crystal	space group	functional	result
NaInO2	R-3m	r2SCAN + spin-orbit coupling	valence-band spin splitting 0.00 meV; k-linear spin-splitting coefficient of the valence band 0.00 eV Å; CB spin splitting 0.00 meV; spin-splitting strength α in the conduction band 0.00 eV Å
LaSF	#62	r2SCAN + spin-orbit coupling	valence-band spin splitting 0.00 meV; k-linear spin-splitting coefficient of the valence band 0.00 eV Å; CB spin splitting 0.00 meV; spin-splitting strength α in the conduction band 0.00 eV Å
Cu₂MgSi₄O₁₂	#2	r2SCAN + spin-orbit coupling	valence-band spin splitting 0.00 meV; k-linear spin-splitting coefficient of the valence band 0.00 eV Å; CB spin splitting 0.00 meV; spin-splitting strength α in the conduction band 0.00 eV Å
Ba₃GeO₅	#160	r2SCAN + spin-orbit coupling	valence-band spin splitting 1 meV; CB spin splitting 0.00 meV
BaZnSbF₇	#14	r2SCAN + spin-orbit coupling	valence-band spin splitting 0.00 meV; k-linear spin-splitting coefficient of the valence band 0.00 eV Å; CB spin splitting 0.00 meV; spin-splitting strength α in the conduction band 0.00 eV Å
RbLaMgBr₆	#163	r2SCAN + spin-orbit coupling	valence-band spin splitting 0.00 meV; k-linear spin-splitting coefficient of the valence band 0.00 eV Å; CB spin splitting 0.00 meV; spin-splitting strength α in the conduction band 0.00 eV Å
InAs	#136	r2SCAN + spin-orbit coupling	valence-band spin splitting 0.00 meV; k-linear spin-splitting coefficient of the valence band 0.00 eV Å; CB spin splitting 0.00 meV; spin-splitting strength α in the conduction band 0.00 eV Å
Mg₃BiSb	#11	r2SCAN + spin-orbit coupling	valence-band spin splitting 0.00 meV; k-linear spin-splitting coefficient of the valence band 0.00 eV Å; CB spin splitting 0.00 meV; spin-splitting strength α in the conduction band 0.00 eV Å
Ca₄TiN₄	#2	r2SCAN + spin-orbit coupling	valence-band spin splitting 0.00 meV; k-linear spin-splitting coefficient of the valence band 0.00 eV Å; CB spin splitting 0.00 meV; spin-splitting strength α in the conduction band 0.00 eV Å
La₂PoO₂	#139	r2SCAN + spin-orbit coupling	valence-band spin splitting 0.00 meV; k-linear spin-splitting coefficient of the valence band 0.00 eV Å; CB spin splitting 0.00 meV; spin-splitting strength α in the conduction band 0.00 eV Å
SrZrN₂	#129	r2SCAN + spin-orbit coupling	valence-band spin splitting 0.00 meV; k-linear spin-splitting coefficient of the valence band 0.00 eV Å; CB spin splitting 0.00 meV; spin-splitting strength α in the conduction band 0.00 eV Å
RbOH·H₂O	#36	r2SCAN + spin-orbit coupling	valence-band spin splitting 5 meV; CB spin splitting 0.00 meV
Tl₂GeCl₄	#139	r2SCAN + spin-orbit coupling	valence-band spin splitting 0.00 meV; k-linear spin-splitting coefficient of the valence band 0.00 eV Å; CB spin splitting 0.00 meV; spin-splitting strength α in the conduction band 0.00 eV Å
SmSI-type HfNCl	-	r2SCAN + spin-orbit coupling	valence-band spin splitting 0.00 meV; k-linear spin-splitting coefficient of the valence band 0.00 eV Å; CB spin splitting 0.00 meV; spin-splitting strength α in the conduction band 0.00 eV Å
Sr₅Sb₄	#64	r2SCAN + spin-orbit coupling	valence-band spin splitting 0.00 meV; k-linear spin-splitting coefficient of the valence band 0.00 eV Å; CB spin splitting 0.00 meV; spin-splitting strength α in the conduction band 0.00 eV Å
KSr4(BO3)3	Ama2	r2SCAN + spin-orbit coupling	valence-band spin splitting 0.00 meV; CB spin splitting 0.00 meV
Rb2BaHg2S4	C2/m	r2SCAN + spin-orbit coupling	valence-band spin splitting 0.00 meV; k-linear spin-splitting coefficient of the valence band 0.00 eV Å; CB spin splitting 0.00 meV; spin-splitting strength α in the conduction band 0.00 eV Å
Tl₂YInBr₆	#146	r2SCAN + spin-orbit coupling	valence-band spin splitting 0.00 meV; CB spin splitting 150 meV
HfP₂S₇	#70	r2SCAN + spin-orbit coupling	valence-band spin splitting 0.00 meV; k-linear spin-splitting coefficient of the valence band 0.00 eV Å; CB spin splitting 0.00 meV; spin-splitting strength α in the conduction band 0.00 eV Å
TlGeBr₂Cl	#8	r2SCAN + spin-orbit coupling	valence-band spin splitting 2 meV; k-linear spin-splitting coefficient of the valence band 0.22 eV Å; CB spin splitting 25 meV; spin-splitting strength α in the conduction band 0.76 eV Å
ZnO	#87	r2SCAN + spin-orbit coupling	valence-band spin splitting 0.00 meV; k-linear spin-splitting coefficient of the valence band 0.00 eV Å; CB spin splitting 0.00 meV; spin-splitting strength α in the conduction band 0.00 eV Å
C₁₀H₁₀N₄PtS₄	#2	r2SCAN + spin-orbit coupling	valence-band spin splitting 0.00 meV; k-linear spin-splitting coefficient of the valence band 0.00 eV Å; CB spin splitting 0.00 meV; spin-splitting strength α in the conduction band 0.00 eV Å
Sr5Se7	P-1	r2SCAN + spin-orbit coupling	valence-band spin splitting 0.00 meV; k-linear spin-splitting coefficient of the valence band 0.00 eV Å; CB spin splitting 0.00 meV; spin-splitting strength α in the conduction band 0.00 eV Å
In₆S₇	#11	r2SCAN + spin-orbit coupling	valence-band spin splitting 0.00 meV; k-linear spin-splitting coefficient of the valence band 0.00 eV Å; CB spin splitting 0.00 meV; spin-splitting strength α in the conduction band 0.00 eV Å